Computed values

Task: estimate the r2SCAN+rVV10 result for Zn₅Rb₂O₆ in P4̄m2.
Answer: magnetization M 0.0 μ_B/atom

Q: What does r2SCAN give for dimagnesium diphosphate (Mg₂P₂O₇) in P2₁/c?
A: The density is 3.18 g/cm3 and the cohesive energy Ec is 5.50 eV/atom.
Experiment gives Mg2P2O7 (monoclinic, P21/c) a density of 3.058 g/cm³.

Task: estimate the an optimally tuned hybrid (PBE-based) result for BIBO (BiB₃O₆) in R3̄.
Answer: optimally tuned short-range exact-exchange fraction 30.2 % and WF spread Ω for the orbital used to tune the hybrid 0.97 Å²

Q: What does r2SCAN give for AlCdCl₄ in P1̄?
A: The magnetization M is 0.0 μ_B/atom.